Cl/Si₀.₅Ge₀.₅(100)-(2×1) with two Cl per dimer, one on each atom, C atom (in C2H4; bonded to 2 H and C, and to Ge of the surface) of reacted C2H4 (inserted into a surface Ge-Si bond), coverage 0.82 per nm² by PBEsol ΔSCF on r2SCAN+rVV10 geometries (remark: one random arrangement of the alloy; other products may be lower) => BE(C 1s) relative to E_vac of the surface prior to adsorption (single-line experimental calibration) 289.72 eV
interstitial H in amorphous SnO2, mean over O sites bonded to 3 Sn by DFT-r2SCAN (remark: a learned potential made the glass; not checked against measurements) => site energy relative to the O-site mean in charge state +1 0.08 eV
(Ba, Zr) co-substituted perovskite CaTiO₃ (2 Ba on Ca sites and 2 Zr on Ti sites per 8 formula units), one quasi-random cell, stress-free, space group Cc, pseudocubic axes a ≤ b ≤ c by PBEsol on r2SCAN+rVV10 geometries (remark: not checked against measurements) => mean O Born charge Z* parallel to a -2.93 e, mean Born charge of oxygen in the b direction -2.93 e, mean Born effective charge Z*_cc of O -2.71 e
Na-doped KTaO₃ perovskite (4 Na replacing K per 8 f.u.), one quasi-random cell, stress-free, space group Pmm2, pseudocubic axes a ≤ b ≤ c, single domain at 0 K and fixed strain by r2SCAN+rVV10 with PBEsol's Born charges and ε∞ (remark: this method missed its lab check; functionals give different space groups; its force constants are noisier than usual; the soft mode is very sensitive to the pseudopotentials) => avg. static dielectric constant κ 208, static ε_r (E ∥ a) 158, static permittivity in the b direction 283, total (ionic + electronic) dielectric constant in the c direction 183